Within PET-OMat-S (machine-learned potential), orthorhombic AlMo₅W₃ (Imm2) is found to have a K0 of 242 GPa. tetragonal La₂PdPtGe₂N₂ (P4̄m2) was studied in PET-OMat-S (machine-learned potential), where its K0 equals 121 GPa. L12 Pd₃Sn (Pm3̄m) was studied in PET-OMAD-S (machine-learned potential), where its K0 equals 169 GPa. cubic ZrOs₂Sn (Fm3̄m) was studied in PET-OMat-S (machine-learned potential), where its K0 equals 209 GPa. Within PBEsol, hexagonal SrCu (P6₃/mmc) is found to have a K0 of 26 GPa. triclinic AgSnCl₃ (P1) was studied in PBEsol, where its K0 equals 13 GPa. rhombohedral Au₂TaSe (R3̄m) was studied in PBEsol, where its K0 equals 117 GPa. Within PET-OMAD-S (machine-learned potential), monoclinic InZr₄SnN₄ (Cm) is found to have a K0 of 122 GPa.